## WS2 (tungsten disulfide), 2D sheet, biaxial in-plane strain ε = -2%
DFT-PBE results
ionization energy: 5.64 eV

## AlFeP2S6, 2D sheet, uniaxial ε = -2.4% along the shortest lattice translation
DFT-PBEsol results
ionization energy: 4.40 eV

## SnGeSSe, 2D sheet, biaxial in-plane strain ε = +1%
HSEsol results
remark: doubtful
ionization energy: 5.04 eV

## Sn2SeTe, sheet
DFT-PBE results
remark: doubtful: the k-points may have missed a band edge, or a crossing of bands
ionization energy: 4.22 eV

## ordered SnSe0.5Te1.5, 2D sheet
DFT-PBEsol results
remark: doubtful
ionization energy: 5.19 eV

## BaBi2Te4, 2D sheet, cell parameters taken from PbBi2Te4
DFT-r2SCAN results
ionization energy: 5.85 eV

## PbO (lead(II) oxide), 2D sheet
MS2 results
ionization energy: 4.73 eV

## CdSeMoO6, 2D sheet, biaxial in-plane strain ε = -3%
rSCAN results
ionization energy: 8.96 eV

## GaTe (gallium telluride), 2D sheet
PBE+D3 results
ionization energy: 5.30 eV

## B2PN, 2D sheet, biaxial in-plane strain ε = -1.5%
WC results
ionization energy: 4.67 eV

## MoSTe, 2D sheet, biaxial in-plane strain ε = +3%
DFT-PBEsol results
remark: doubtful
ionization energy: 4.40 eV

## ordered SnS0.5Se0.5, 2D sheet
HSE06@PBE results
ionization energy: 4.70 eV